Calculations on tetragonal TlBi2O6 (No. 136) with HSE yield a calculated band gap of 0.0 eV. With r²SCAN, we obtain for the (010) surface of α-Sr2V2O7 (P-1) a surface energy of 0.4 J/m2. Calculations on tetragonal KBa4Bi3O (No. 140) with HSE yield a calculated band gap of 1.3 eV. With r²SCAN, we obtain for tetragonal CuCd2GaTe4(110) (No. 121) a surface energy of 0.3 J/m2.